Simulation summary

rhombohedral SrCdSn₂O₆ (strontium cadmium tin oxide) in #148, bands: hse06, direction: fastest, kelvin: 300, field: 300, length: 50 by ensemble Monte Carlo (on r²SCAN's valleys corrected by HSE06) → electron drift velocity at 300 kV/cm 1.99 10⁷ cm/s, average energy per electron in an electric field of 300 kV/cm 0.195 eV, average electron transit velocity for the first 50 nm traveled in a 300 kV/cm field 1.87 10⁷ cm/s, electron mobility parallel to the electric field (Monte Carlo) 170 cm² V⁻¹ s⁻¹